Q: What does r2SCAN give for CuAgB2Se4 (I-4, No. 82) (biaxial ε_∥ = +0.5%, (001) plane)?
A: The energy relative to the unstrained cell is 0.261 meV/atom and the mean in-plane stress, positive in tension is 0.503 GPa.

Task: estimate the PET-MAD-S 1.6 (machine-learned potential) result for the Cu-Al compound Cu3Al (P6_3/mmc, No. 194) (biaxial ε_∥ = -0.75%, (10-10) plane).
Answer: energy relative to the unstrained cell 1.099 meV/atom and mean in-plane stress, positive in tension -1.912 GPa

Q: What does LDA give for ordered SrRhGe0.5Si0.5 (P4mm, No. 99) (biaxial ε_∥ = -2%, (001) plane) (remark: doubtful: it relaxed to a cell whose proportions differ from the given one's by over 8%)?
A: The energy relative to the unstrained cell is 6.931 meV/atom and the mean in-plane stress, positive in tension is -2.708 GPa.

Q: What does MACE-MPA-0+D3(BJ) (machine-learned potential) give for hexagonal cadmium telluride (biaxial ε_∥ = +1.6%, (10-10) plane)?
A: The energy relative to the unstrained cell is 2.846 meV/atom and the mean in-plane stress, positive in tension is 0.819 GPa.

Task: estimate the SevenNet-0 (machine-learned potential) result for Zn4Hg3Se3Te4 (R3m, No. 160) (biaxial ε_∥ = +2%, (0001) plane).
Answer: energy relative to the unstrained cell 4.459 meV/atom and mean in-plane stress, positive in tension 1.181 GPa

Q: What does r2SCAN give for Cu2HgSiO4 (Pmn21) (-2.25% uniaxial strain along [010], other dimensions held)?
A: The energy relative to the unstrained cell is 2.726 meV/atom and the uniaxial stress, positive in tension is -2.789 GPa.

Q: What does Stillinger-Weber (force field) give for ordered CdS0.2Se0.2Te0.6 (Cm, No. 8) (+4.5% (001) biaxial strain, out-of-plane dimension fixed)?
A: The energy relative to the unstrained cell is 39.76 meV/atom and the mean in-plane stress, positive in tension is 4.262 GPa.

Q: What does PET-MAD-S 1.6 (machine-learned potential) give for hexagonal tungsten disilicide (+1.6% [1-100] uniaxial strain, lateral dimensions fixed)?
A: The energy relative to the unstrained cell is 4.461 meV/atom and the uniaxial stress, positive in tension is 6.486 GPa.

Task: estimate the PET-OMat-S (machine-learned potential) result for the Mn-Pd-Ni-Ga compound MnPdNiGa (I-4m2, No. 119) (biaxial ε_∥ = -1%, (001) plane).
Answer: energy relative to the unstrained cell 1.034 meV/atom and mean in-plane stress, positive in tension -1.262 GPa

Task: estimate the MACE-MPA-0 (machine-learned potential) result for the indium aluminum antimonide In4Al3Sb7 (R3m, No. 160) (biaxial ε_∥ = +3%, (0001) plane).
Answer: energy relative to the unstrained cell 15.52 meV/atom and mean in-plane stress, positive in tension 2.367 GPa

Q: What does PBEsol give for chalcopyrite CdSnP2 (I-42d) (+2% biaxial strain in the (100) plane)?
A: The energy relative to the unstrained cell is 4.809 meV/atom and the mean in-plane stress, positive in tension is 1.570 GPa.

Task: estimate the PET-OMat-S+D3(BJ) (machine-learned potential) result for C6H12N2PdS4 (P-1, No. 2) (biaxial ε_∥ = -3%, (100) plane) (remark: doubtful: it relaxed to a cell whose proportions differ from the given one's by over 8%).
Answer: energy relative to the unstrained cell 1.482 meV/atom and mean in-plane stress, positive in tension -0.650 GPa

Task: estimate the PBEsol result for L12 PdCu3 (+1.5% [110] uniaxial strain, lateral dimensions fixed).
Answer: energy relative to the unstrained cell 2.004 meV/atom and uniaxial stress, positive in tension 3.805 GPa

Q: What does PET-OMAD-S (machine-learned potential) give for the Ti-Cu compound TiCu5 (F-43m, No. 216) ([110] axis strained uniaxially by +1.5%)?
A: The energy relative to the unstrained cell is 1.660 meV/atom and the uniaxial stress, positive in tension is 2.795 GPa.

Q: What does SevenNet-l3i5 (machine-learned potential) give for ordered Cd0.8Hg0.2Te0.4Se0.6 (Cm, No. 8) (biaxial ε_∥ = -1.5%, (100) plane)?
A: The energy relative to the unstrained cell is 2.842 meV/atom and the mean in-plane stress, positive in tension is -0.939 GPa.

Task: estimate the PET-OMat-S (machine-learned potential) result for HfNbCoSi2 (C2/m) (-3% biaxial strain in the (010) plane).
Answer: energy relative to the unstrained cell 24.96 meV/atom and mean in-plane stress, positive in tension -9.114 GPa